Calculated properties

wurtzite ZnO doped with 66.7% Mg on the cation sites, (0001) thin film, in-plane biaxial strain -2%, one Mg32Zn16O48 quasirandom supercell, homogeneous ferroelectric switching along the path through the planar h-BN-like configuration by DFT (PBEsol) (remark: the same calculation in r2SCAN+rVV10 missed its lab check; real films switch at far lower fields) => forward intrinsic coercive field (maximum-slope estimate from the switching path) 30.4 MV/cm, intrinsic switching field from the maximum slope of the energy path, backward 30.6 MV/cm
polar o-ZrO2 with 3.12% of the cations replaced by Ca and 1.56% of the O sites left vacant as compensation, uniform cation-plane-crossing switching path through Pbcm (oxygen crosses), (001) film, ε_biax = +1%, one quasirandom Zr31CaO63 cell by r2SCAN+rVV10 (remark: this method missed its lab check; real films switch at far lower fields) => forward intrinsic coercive field (maximum-slope estimate from the switching path) 14.6 MV/cm, intrinsic switching field from the maximum slope of the energy path, backward 14.5 MV/cm
tellurium-doped HfO2 in the polar Pca2_1 phase, Te on 6.25% of cation sites, no applied stress, one quasirandom Hf30Te2O64 supercell, single-domain homogeneous reversal by way of the T phase (P4_2/nmc) by r2SCAN+rVV10 (remark: this method missed its lab check; the tetragonal structure is distorted; real films switch at far lower fields) => forward intrinsic coercive field (maximum-slope estimate from the switching path) 25.1 MV/cm, intrinsic switching field from the maximum slope of the energy path, backward 23.8 MV/cm
wurtzite AlN with Y on 41.7% of the cation sites, stress-free, one quasi-random Al28Y20N48 cell, uniform polarization reversal through the layered hexagonal structure by DFT (PBEsol) (remark: the same calculation in r2SCAN+rVV10 missed its lab check; real films switch at far lower fields) => forward intrinsic coercive field (maximum-slope estimate from the switching path) 12.6 MV/cm, intrinsic switching field from the maximum slope of the energy path, backward 15.5 MV/cm
wurtzite GaN with La on 16.7% of the cation sites, (0001) film at 0% biaxial strain, one quasi-random Ga40La8N48 cell, uniform polarization reversal through the layered hexagonal structure by DFT (PBEsol) (remark: the same calculation in r2SCAN+rVV10 missed its lab check; real films switch at far lower fields) => forward intrinsic coercive field (maximum-slope estimate from the switching path) 36.8 MV/cm, intrinsic switching field from the maximum slope of the energy path, backward 37.2 MV/cm
wurtzite AlN with B on 4.17% of the cation sites, (0001) film at +1% biaxial strain, one quasi-random Al46B2N48 cell, uniform polarization reversal through the layered hexagonal structure by DFT (PBEsol) (remark: the same calculation in r2SCAN+rVV10 missed its lab check; real films switch at far lower fields) => forward intrinsic coercive field (maximum-slope estimate from the switching path) 31.2 MV/cm, intrinsic switching field from the maximum slope of the energy path, backward 31.2 MV/cm
wurtzite ZnO doped with 33.3% Mg on the cation sites, (0001) thin film, in-plane biaxial strain +1%, one Zn32Mg16O48 quasirandom supercell, homogeneous ferroelectric switching along the path through the planar h-BN-like configuration by DFT-LDA (remark: the same calculation in r2SCAN+rVV10 missed its lab check; real films switch at far lower fields) => forward intrinsic coercive field (maximum-slope estimate from the switching path) 19.9 MV/cm, intrinsic switching field from the maximum slope of the energy path, backward 20.0 MV/cm
polar orthorhombic (Pca21) Hf0.5Zr0.5O2 with Lu on 12.5% of the cation sites and Ta on 12.5% of the cation sites, stress-free, one quasi-random Hf12Zr12Lu4Ta4O64 cell, uniform polarization reversal with the polar and spacer layers swapping roles by DFT-LDA (remark: the same calculation in r2SCAN+rVV10 missed its lab check; another path to the same state is lower; real films switch at far lower fields) => forward intrinsic coercive field (maximum-slope estimate from the switching path) 17.6 MV/cm, intrinsic switching field from the maximum slope of the energy path, backward 18.7 MV/cm
polar orthorhombic (Pca21) ZrO2 with Y on 3.12% of the cation sites, Sc on 3.12% of the cation sites and compensating vacancies on 1.56% of the O sites, stress-free, one quasi-random Zr30YScO63 cell, uniform polarization reversal through the tetragonal structure by r2SCAN meta-GGA (remark: the same calculation in r2SCAN+rVV10 missed its lab check; real films switch at far lower fields) => forward intrinsic coercive field (maximum-slope estimate from the switching path) 8.4 MV/cm, intrinsic switching field from the maximum slope of the energy path, backward 7.3 MV/cm
polar orthorhombic (Pca21) ZrO2 with Ta on 3.12% of the cation sites and N on 1.56% of the anion sites, zero stress, single Zr31TaO63N SQS cell, homogeneous polarization switching with polar and spacer layers interchanged by r2SCAN meta-GGA (remark: the same calculation in r2SCAN+rVV10 missed its lab check; another path to the same state is lower; real films switch at far lower fields) => forward intrinsic coercive field (maximum-slope estimate from the switching path) 12.5 MV/cm, intrinsic switching field from the maximum slope of the energy path, backward 11.7 MV/cm
cerium-doped HfO2 in the polar Pca2_1 phase, Ce on 6.25% of cation sites, (001) film, -1% biaxial strain, Hf30Ce2O64 SQS cell, homogeneous polarization switching with polar and spacer layers interchanged by DFT-LDA (remark: the same calculation in r2SCAN+rVV10 missed its lab check; real films switch at far lower fields) => forward intrinsic coercive field (maximum-slope estimate from the switching path) 16.1 MV/cm, intrinsic switching field from the maximum slope of the energy path, backward 16.1 MV/cm
polar o-HfO2 with 12.5% of the cations replaced by Er and 3.12% of the O sites left vacant as compensation, no applied stress, one quasirandom Hf28Er4O62 supercell, single-domain homogeneous reversal by way of the T phase (P4_2/nmc) by DFT-LDA (remark: the same calculation in r2SCAN+rVV10 missed its lab check; real films switch at far lower fields) => forward intrinsic coercive field (maximum-slope estimate from the switching path) 7.9 MV/cm, intrinsic switching field from the maximum slope of the energy path, backward 5.6 MV/cm
wurtzite ZnO with Mg on 33.3% of the cation sites, stress-free, one quasi-random Zn32Mg16O48 cell, uniform polarization reversal through the layered hexagonal structure by r2SCAN+rVV10 (remark: this method missed its lab check; real films switch at far lower fields) => forward intrinsic coercive field (maximum-slope estimate from the switching path) 12.1 MV/cm, intrinsic switching field from the maximum slope of the energy path, backward 12.1 MV/cm
Ga/Ta co-substituted Pca2₁ HfO2 (Ga on 12.5% of cation sites, Ta on 12.5% of cation sites), fully relaxed, one Hf24Ga4Ta4O64 SQS, uniform shift-across (SA) switching path through Pbcm, O passing through the cation planes by DFT (PBEsol) (remark: the same calculation in r2SCAN+rVV10 missed its lab check; real films switch at far lower fields) => forward intrinsic coercive field (maximum-slope estimate from the switching path) 14.9 MV/cm, intrinsic switching field from the maximum slope of the energy path, backward 14.4 MV/cm
Ca-Si co-doped wurtzite AlN with 4.17% Ca and 4.17% Si on the cation sites, zero stress, one Al44Ca2Si2N48 SQS supercell, coherent switching path through the planar layered-hexagonal structure by DFT-LDA (remark: the same calculation in r2SCAN+rVV10 missed its lab check; real films switch at far lower fields) => forward intrinsic coercive field (maximum-slope estimate from the switching path) 29.3 MV/cm, intrinsic switching field from the maximum slope of the energy path, backward 29.5 MV/cm
Y/Nb co-substituted Pca2₁ HfO2 (Y on 12.5% of cation sites, Nb on 12.5% of cation sites), zero stress, single Hf24Y4Nb4O64 SQS cell, homogeneous polarization switching with polar and spacer layers interchanged by r2SCAN meta-GGA (remark: the same calculation in r2SCAN+rVV10 missed its lab check; another path to the same state is lower; real films switch at far lower fields) => forward intrinsic coercive field (maximum-slope estimate from the switching path) 8.7 MV/cm, intrinsic switching field from the maximum slope of the energy path, backward 17.9 MV/cm
wurtzite AlN with substitutional Zn on 18.8% of cations, charge-compensated by N vacancies on 6.25% of the N sublattice, zero stress, one Al39Zn9N45 SQS supercell, coherent switching path through the planar layered-hexagonal structure by r2SCAN+rVV10 (remark: this method missed its lab check; real films switch at far lower fields) => forward intrinsic coercive field (maximum-slope estimate from the switching path) 28.3 MV/cm, intrinsic switching field from the maximum slope of the energy path, backward 26.2 MV/cm
titanium-doped ZrO2 in the polar Pca2_1 phase, Ti on 6.25% of cation sites, (001) film, -1% biaxial strain, Zr30Ti2O64 SQS cell, homogeneous polarization switching with polar and spacer layers interchanged by r2SCAN meta-GGA (remark: the same calculation in r2SCAN+rVV10 missed its lab check; real films switch at far lower fields) => forward intrinsic coercive field (maximum-slope estimate from the switching path) 9.7 MV/cm, intrinsic switching field from the maximum slope of the energy path, backward 9.9 MV/cm
Al/Ta co-substituted Pca2₁ HfO2 (Al on 6.25% of cation sites, Ta on 6.25% of cation sites), no applied stress, one quasirandom Hf28Al2Ta2O64 supercell, single-domain homogeneous reversal by way of the T phase (P4_2/nmc) by r2SCAN+rVV10 (remark: this method missed its lab check; the tetragonal structure is distorted; real films switch at far lower fields) => forward intrinsic coercive field (maximum-slope estimate from the switching path) 12.0 MV/cm, intrinsic switching field from the maximum slope of the energy path, backward 14.6 MV/cm
polar orthorhombic (Pca21) HfO2 with Nb on 6.25% of the cation sites and N on 3.12% of the anion sites, fully relaxed, one Hf30Nb2O62N2 SQS, uniform shift-across (SA) switching path through Pbcm, O passing through the cation planes by DFT (PBEsol) (remark: the same calculation in r2SCAN+rVV10 missed its lab check; real films switch at far lower fields) => forward intrinsic coercive field (maximum-slope estimate from the switching path) 17.7 MV/cm, intrinsic switching field from the maximum slope of the energy path, backward 17.7 MV/cm
Pca2_1 HfO2:(Y,Ce) with 6.25% Y and 3.12% Ce on the cation sublattice and 1.56% charge-compensating V_O on the O sublattice, fully relaxed, one Hf29Y2CeO63 SQS, uniform shift-across (SA) switching path through Pbcm, O passing through the cation planes by r2SCAN+rVV10 (remark: this method missed its lab check; real films switch at far lower fields) => forward intrinsic coercive field (maximum-slope estimate from the switching path) 16.7 MV/cm, intrinsic switching field from the maximum slope of the energy path, backward 19.6 MV/cm
wurtzite Al0.75Sc0.25N doped with 8.33% Y on the cation sites, (0001) thin film, in-plane biaxial strain -2%, one Al32Sc12Y4N48 quasirandom supercell, homogeneous ferroelectric switching along the path through the planar h-BN-like configuration by DFT (PBEsol) (remark: the same calculation in r2SCAN+rVV10 missed its lab check; real films switch at far lower fields) => forward intrinsic coercive field (maximum-slope estimate from the switching path) 30.7 MV/cm, intrinsic switching field from the maximum slope of the energy path, backward 29.6 MV/cm
polar orthorhombic (Pca21) ZrO2 with Sr on 3.12% of the cation sites and compensating vacancies on 1.56% of the O sites, (111) film at +3% biaxial strain, one quasi-random Zr31SrO63 cell, uniform polarization reversal with oxygen crossing the cation planes, through Pbcm by DFT-LDA (remark: the same calculation in r2SCAN+rVV10 missed its lab check; real films switch at far lower fields) => forward intrinsic coercive field (maximum-slope estimate from the switching path) 16.5 MV/cm, intrinsic switching field from the maximum slope of the energy path, backward 16.1 MV/cm
polar o-HfO2 with 3.12% of the cations replaced by Mg and 1.56% of the O sites left vacant as compensation, uniform cation-plane-crossing switching path through Pbcm (oxygen crosses), (001) film, ε_biax = +1%, one quasirandom Hf31MgO63 cell by DFT-LDA (remark: the same calculation in r2SCAN+rVV10 missed its lab check; real films switch at far lower fields) => forward intrinsic coercive field (maximum-slope estimate from the switching path) 17.5 MV/cm, intrinsic switching field from the maximum slope of the energy path, backward 17.6 MV/cm
polar o-HfO2 with 3.12% of the cations replaced by Sr and 1.56% of the O sites left vacant as compensation, (001) film, -3% biaxial strain, Hf31SrO63 SQS cell, homogeneous polarization switching with polar and spacer layers interchanged by DFT (PBEsol) (remark: the same calculation in r2SCAN+rVV10 missed its lab check; real films switch at far lower fields) => forward intrinsic coercive field (maximum-slope estimate from the switching path) 15.3 MV/cm, intrinsic switching field from the maximum slope of the energy path, backward 14.2 MV/cm
wurtzite GaN with O on 6.25% of the anion sites and compensating vacancies on 2.08% of the cation sites, stress-free, Ga47N45O3 cell, uniform polarization reversal through the layered hexagonal structure by DFT-LDA (remark: the same calculation in r2SCAN+rVV10 missed its lab check; real films switch at far lower fields) => forward intrinsic coercive field (maximum-slope estimate from the switching path) 40.8 MV/cm, intrinsic switching field from the maximum slope of the energy path, backward 40.7 MV/cm
Al/Ta co-substituted Pca2₁ ZrO2 (Al on 6.25% of cation sites, Ta on 6.25% of cation sites), fully relaxed, one Zr28Al2Ta2O64 SQS, uniform shift-across (SA) switching path through Pbcm, O passing through the cation planes by DFT-LDA (remark: the same calculation in r2SCAN+rVV10 missed its lab check; real films switch at far lower fields) => forward intrinsic coercive field (maximum-slope estimate from the switching path) 14.0 MV/cm, intrinsic switching field from the maximum slope of the energy path, backward 14.3 MV/cm
hexagonal wurtzite Al0.75Sc0.25N with compensating cation and N vacancies at sublattice site fractions of 4.17% and 4.17% respectively, zero stress, one Al34Sc12N46 SQS supercell, coherent switching path through the planar layered-hexagonal structure by DFT (PBEsol) (remark: the same calculation in r2SCAN+rVV10 missed its lab check; real films switch at far lower fields) => forward intrinsic coercive field (maximum-slope estimate from the switching path) 9.4 MV/cm, intrinsic switching field from the maximum slope of the energy path, backward 11.4 MV/cm
polar o-HfO2 with 3.12% of the cations replaced by Ca and 1.56% of the O sites left vacant as compensation, uniform cation-plane-crossing switching path through Pbcm (oxygen crosses), (001) film, ε_biax = -1%, one quasirandom Hf31CaO63 cell by r2SCAN meta-GGA (remark: the same calculation in r2SCAN+rVV10 missed its lab check; real films switch at far lower fields) => forward intrinsic coercive field (maximum-slope estimate from the switching path) 21.3 MV/cm, intrinsic switching field from the maximum slope of the energy path, backward 20.6 MV/cm
wurtzite Ga0.75Sc0.25N with Gd on 4.17% of the cation sites, stress-free, one quasi-random Ga34Sc12Gd2N48 cell, uniform polarization reversal through the layered hexagonal structure by r2SCAN meta-GGA (remark: the same calculation in r2SCAN+rVV10 missed its lab check; real films switch at far lower fields) => forward intrinsic coercive field (maximum-slope estimate from the switching path) 24.9 MV/cm, intrinsic switching field from the maximum slope of the energy path, backward 24.8 MV/cm
polar o-HfO2 with 3.12% of the cations replaced by Ca and 1.56% of the O sites left vacant as compensation, zero stress, single Hf31CaO63 SQS cell, homogeneous polarization switching with polar and spacer layers interchanged by DFT (PBEsol) (remark: the same calculation in r2SCAN+rVV10 missed its lab check; another path to the same state is lower; real films switch at far lower fields) => forward intrinsic coercive field (maximum-slope estimate from the switching path) 17.4 MV/cm, intrinsic switching field from the maximum slope of the energy path, backward 15.4 MV/cm
Pca2_1 Hf0.5Zr0.5O2:(Gd,Ge) with 6.25% Gd and 3.12% Ge on the cation sublattice and 1.56% charge-compensating V_O on the O sublattice, no applied stress, one quasirandom Zr15Hf14Gd2GeO63 supercell, single-domain homogeneous reversal by way of the T phase (P4_2/nmc) by r2SCAN+rVV10 (remark: this method missed its lab check; real films switch at far lower fields) => forward intrinsic coercive field (maximum-slope estimate from the switching path) 7.8 MV/cm, intrinsic switching field from the maximum slope of the energy path, backward 6.0 MV/cm